Calculated properties

trigonal Pb5Bi3Te10 (P-3m1, #164), (0001) surface; r²SCAN; E_surf 0.07 J/m2